First-principles data

[CeF3(OH)(H2O)3] in aqueous solution, pentagonal bipyramidal, singlet by B3LYP-D4/C-PCM with no outer waters => minimum Ce–F bond length 2.142 angstrom, max. Ce-F bond distance 2.155 angstrom, Ce–OH bond length 2.144 angstrom, shortest Ce–OH2 bond length 2.547 angstrom, longest Ce–water bond distance 2.597 angstrom